DFT results

Q: What does PBEsol give for Cd1 F6 Li2 Zn1 [R3, rhombohedral] (-1% biaxial strain parallel to (11-20)) (remark: doubtful)?
A: The harmonic mean of the directional hole effective masses is 4.087 m_e.